Simulation summary

| formula | space group | system | method | remark | result |
|---|---|---|---|---|---|
| Y₃RuO₆ (yttrium ruthenium oxide) | R-3 | neutral copper interstitial defect, calculated in a cell of 40 atoms | DFT-HSE06 | - | calculated HOMO-LUMO gap 1.037 eV; net magnetic moment of the simulation cell (spin only) 3 μ_B; maximum local spin moment 1.658 μ_B |
| Rb₂MnBr₄ (rubidium manganese bromide) | I4/mmm | cesium substitutional on rubidium, 1 in every 8 substituted | DFT-PBEsol | - | net magnetic moment of the simulation cell (spin only) 0.000 μ_B; maximum local spin moment 4.359 μ_B |
| HfTi₅AlC₃ (hafnium titanium aluminum carbide) | R3m | - | rev-vdW-DF2 | - | electronic density of states near the Fermi level (within about 0.4 eV) 0.513 states/eV per atom |
| Cd₆Se₅Te(10-10) surface | P31m | t_film = 6.5 Å | DFT-r2SCAN | - | E_vac − E_CBM 3.82 eV |
| La-In compound La₅In₃ | I4/mcm | - | vdW-DF-C09 | - | electronic density of states near the Fermi level (within about 0.4 eV) 1.254 states/eV per atom |
| Sc-Ir compound Sc₂Ir | Fd-3m | - | vdW-DF-cx | - | electronic density of states near the Fermi level (within about 0.4 eV) 0.804 states/eV per atom |
| 1T-titanium(IV) sulfide | - | iridium substitutional on titanium, 1 in every 9 substituted | r2SCAN+D3(BJ) | doubtful | c-axis lattice parameter 5.733 Å |
| V-Al compound V₃Al | Pm-3n | indium substitutional on aluminum, 1 in every 8 substituted | DFT-r2SCAN | - | energy of substitution 0.87 eV |
| Hg₂Cd₄Se₅Te | Cm | - | HISS | - | calculated maximum gap around the Fermi energy 1.074 eV; calculated HOMO-LUMO gap 1.074 eV |
| Fr3K2AgSb2 | R-3m | P substituting for Sb, 1 in 8 | DFT-HSE06 | - | calculated maximum gap around the Fermi energy 1.270 eV; calculated HOMO-LUMO gap 1.270 eV |
| RbH₄VO₂F₄ | C2/c | neutral hydrogen self-interstitial, calculated in a cell of 24 atoms | sX-LDA | - | calculated HOMO-LUMO gap 0.913 eV; net magnetic moment of the simulation cell (spin only) 5 μ_B; maximum local spin moment 2.758 μ_B |
| Ir-Cu-Al compound IrCuAl₆ | P4/mmm | neutral aluminum vacancy (next to 8 Al and 4 Cu), 32-atom supercell, referenced to the pure elements | DFT-PBEsol | - | formation enthalpy 0.85 eV |
| Ba2Rh | P42/mnm | (001) surface, 11.4 Å film | DFT-HSE06 | - | calculated electronic band gap 0.00 eV |
| Zr₂Si₂TeSe | P4mm | sulfur substitutional on selenium, x_S = 12.5% | OFR2 | - | electronic density of states near the Fermi level (within about 0.4 eV) 0.196 states/eV per atom |
| Mg2CdZnSe4 | P3m1 | Sb substituting for Cd, 1 in 4 | HISS | - | calculated HOMO-LUMO gap 0.579 eV; net magnetic moment of the simulation cell (spin only) 1 μ_B; maximum local spin moment 0.375 μ_B |
| SrRuFeO6 | P312 | (11-20) surface, 10.1 Å film | WC | doubtful | maximum local spin moment 2.466 μ_B |
| K₂InGaTe₄ (potassium indium gallium telluride) | I-4 | - | DFT (LDA) | doubtful: it relaxed to a cell whose proportions differ from the given one's by over 8% | highest phonon frequency at q = 0 for the cell used in the calculation 220.0 1/cm |
| Sr-Zr-Cu compound SrZrCu₁₀ | Pmmm | silver substitutional on copper (site 2 of 5), 1 in every 20 substituted | optB88-vdW | - | electronic density of states near the Fermi level (within about 0.4 eV) 0.542 states/eV per atom |
| MgGdAg | P31m | - | DFT-HSE06 | not the ground state | electronic density of states near the Fermi level (within about 0.4 eV) 0.603 states/eV per atom; spin polarization near the Fermi level 7.18 %; maximum local spin moment 7.401 μ_B |
| Co-Cu-Al compound Co₂CuAl₂ | R-3m | - | PBEsol+DMFT | - | max. long-lived d moment (PM state) 0.499 μ_B; largest unscreened (instantaneous) d-shell local moment 1.485 μ_B |
| Nb-Au compound Nb₂Au | P4/nmm | (1 0 0) surface plane, t_film = 8.4 Å | DFT-r2SCAN | - | average distance from each atom to its closest neighbor 2.729 Å; slab thickness between the outermost nuclei 6.906 Å; shortest interatomic contact 2.632 Å |
| Rb₂K₂HgP₂ (rubidium potassium mercury phosphide) | R-3m | antimony substitutional on phosphorus, 1 in every 8 substituted | SevenNet-0+D3(BJ) (machine-learned potential) | - | energy of substitution -0.11 eV |
| Ti-Nb-Ru compound Ti₄NbRu₅ | P4/mmm | (1 1 0) surface plane, t_film = 6.5 Å | DFT-PBEsol | - | electronic density of states near the Fermi level (within about 0.2 eV) 0.793 states/eV per atom |
| MoWS₃Se | P2/m | 2D sheet, thickness of 2 layers | HSE06+D3 | doubtful | me* 0.45 mₑ |
| Ga₂In₂PSb₃(11-20) surface | P3m1 | t_film = 8.7 Å | r2SCAN+D3(BJ)-ATM | - | ionization potential (IP) 5.04 eV |
| Mn₆CN₂ | P-31m | - | DFT-HSE06 | - | electronic density of states near the Fermi level (within about 0.4 eV) 0.363 states/eV per atom; spin polarization near the Fermi level -28.71 %; maximum local spin moment 3.082 μ_B |
| tetragonal scheelite bismuth orthovanadate | - | - | DFT-HSE06 | - | calculated maximum gap around the Fermi energy 3.296 eV; calculated HOMO-LUMO gap 3.296 eV |
| Zr-Fe compound ZrFe₁₂ | Immm | - | DFT-HSE06 | - | maximum local spin moment 3.104 μ_B |
| Mo2Ru4CuAl | R-3m | - | DFT (LDA) | - | electronic density of states near the Fermi level (within about 0.2 eV) 0.297 states/eV per atom |
| SrPd₂Sb (strontium palladium antimonide) | Pnma | (0 0 1) surface plane, t_film = 9.5 Å | DFT-r2SCAN | - | WF 3.55 eV |
| Ir-Rh-Al compound Ir₄RhAl₅ | P4/mmm | (1 1 0) surface plane, t_film = 6.3 Å | DFT-HSE06 | doubtful | electronic density of states near the Fermi level (within about 0.2 eV) 0.266 states/eV per atom |
| ScInS₃ (scandium indium sulfide) | - | neutral scandium vacancy in a sheet, calculated in a cell of 20 atoms | DFT-HSE06 | - | net magnetic moment of the simulation cell (spin only) 1 μ_B |